We ran DFT-r2SCAN on Cu6Au5Sb (#71) and found that its interband ε2 (3 eV) is 8.5 and its interband ε2 (5 eV) is 5.5. When LaAg5 (#191) is calculated with DFT-r2SCAN, the interband ε2 (0.5 eV) is 74, the interband ε2 (0.75 eV) is 59, the interband ε2 (1 eV) is 35, the interband ε2 (1.25 eV) is 19, the interband ε2 (1.5 eV) is 11 and the interband ε2 (2 eV) is 9.2. We ran DFT-r2SCAN on CaLaMgZn (#99) and found that its interband ε2 (0.5 eV) is 74, its interband ε2 (0.75 eV) is 62, its interband ε2 (1 eV) is 29, its interband ε2 (1.25 eV) is 25, its interband ε2 (1.5 eV) is 22 and its interband ε2 (2 eV) is 16. When Zn2Ga3Sn (#63) is calculated with DFT-r2SCAN, the interband ε2 (0.5 eV) is 263, the interband ε2 (0.75 eV) is 173, the interband ε2 (1 eV) is 110, the interband ε2 (1.25 eV) is 75, the interband ε2 (1.5 eV) is 49 and the interband ε2 (2 eV) is 22. When Y8NiTe4Se3 (R-3m) is calculated with r2SCAN+rVV10, the interband ε2 (3 eV) is 5.3 and the interband ε2 (5 eV) is 9.3. We ran DFT-r2SCAN on VW4Mo (P-3m1) and found that its interband ε2 (0.5 eV) is 33, its interband ε2 (0.75 eV) is 22, its interband ε2 (1 eV) is 34, its interband ε2 (1.25 eV) is 35, its interband ε2 (1.5 eV) is 32 and its interband ε2 (2 eV) is 24. We ran DFT-r2SCAN on SrMg11Al (C2/m) and found that its interband ε2 (3 eV) is 4.3 and its interband ε2 (5 eV) is 1.0. We ran r2SCAN+rVV10 on C8H4Cl2S8 (#12) and found that its interband ε2 (0.5 eV) is 11, its interband ε2 (0.75 eV) is 5.5, its interband ε2 (1 eV) is 6.3, its interband ε2 (1.25 eV) is 2.6, its interband ε2 (1.5 eV) is 1.3 and its interband ε2 (2 eV) is 0.68.